Co5Ni (Cmmm) by DFT (PBEsol) -> bulk elastic modulus 241 GPa
AuZn₈ (I4/mmm) by PET-MAD-S 1.6 (machine-learned potential) -> bulk elastic modulus 85 GPa
Mn₂SbBi (R3̄m) by DFT (PBEsol) -> bulk elastic modulus 63 GPa
Rh₂CoRuAl₄ (R3̄m) by PET-OMat-S (machine-learned potential) -> bulk elastic modulus 188 GPa
Ca₄NiSe₆ (R3̄c) by r2SCAN meta-GGA -> bulk elastic modulus 33 GPa
Al2AgAuO4 (P-6m2) by SevenNet-l3i5 (machine-learned potential) -> bulk elastic modulus 160 GPa
Hg4SSe2Te (I-42m) by Stillinger-Weber (force field) -> bulk elastic modulus 53 GPa
MoW₂C (Cmcm) by PET-OMat-S (machine-learned potential) -> bulk elastic modulus 298 GPa
YNiPb (P6₃/mmc) by DFT (PBEsol) -> bulk elastic modulus 90 GPa
CaBi₂O₄ (Fd3̄m) by r2SCAN meta-GGA -> bulk elastic modulus 106 GPa
ScHfNi₄Al₂ (P6̄m2) by DFT (PBEsol) -> bulk elastic modulus 148 GPa
Cd₂Be₃Te₅ (I4̄m2) by DFT (PBEsol) -> bulk elastic modulus 52 GPa
ScLaSe3 (P21/m) by HSE06 hybrid DFT -> bulk elastic modulus 48 GPa
Ti₂W₃O₁₂ (Pbcn) by DFT (PBEsol) -> bulk elastic modulus 64 GPa
Ga₄C₃ (R3̄m) by DFT (PBEsol) -> bulk elastic modulus 147 GPa
FeIr₃ (Pm3̄m) by r2SCAN meta-GGA -> bulk elastic modulus 312 GPa
Cs₃RbSe₂ (P4̄m2) by SevenNet-l3i5 (machine-learned potential) -> bulk elastic modulus 12 GPa
Rb₄Mg₂SnSi (Amm2), using the Cs₄Mg₂SnSi cell parameters by r2SCAN meta-GGA -> bulk elastic modulus 8 GPa
Hf₂MoPb (P4/mmm) by MACE-MPA-0 (machine-learned potential) -> bulk elastic modulus 104 GPa
Sr₂Pd₄As₃Pb (P4̄m2) by PET-MAD-S 1.6 (machine-learned potential) -> bulk elastic modulus 85 GPa
Ta₄MoSi₃ (I4/mcm) by SevenNet-l3i5 (machine-learned potential) -> bulk elastic modulus 199 GPa
HfAlS₂ (R3̄m), using the HfInS₂ cell parameters by r2SCAN meta-GGA -> bulk elastic modulus 14 GPa
VCu (Pm-3m) by r2SCAN meta-GGA (remark: doubtful: the cell is unstable against strain in DFT) -> bulk elastic modulus 186 GPa
Cu5SnPb (P4/mmm) by PET-OMat-S (machine-learned potential) -> bulk elastic modulus 80 GPa